Computed values

Crystal & Symmetry & Case & Functional & Average distance from each atom to its closest neighbor [Å] & Slab thickness between the outermost nuclei [Å] & Minimum distance between any two atoms [Å] \\
\hline
Ag$_3$Al(11$\bar{2}$0) slab & P$\bar{6}$m2 & slab thickness = 4.3 Å & r2SCAN & 2.696 & 2.871 & 2.648 \\
TaSiP(1 0 0) slab & P4/nmm & slab thickness = 6.8 Å & r2SCAN & 2.483 & 5.252 & 2.431 \\
LaAu$_2$GaSi(1 0 0) slab & P4/nmm & slab thickness = 8.7 Å & r2SCAN & 2.671 & 6.940 & 2.457 \\
Y$_2$ScGe$_2$(1 0 1) slab & P4/mbm & slab thickness = 9.1 Å & r2SCAN & 2.770 & 8.227 & 2.531 \\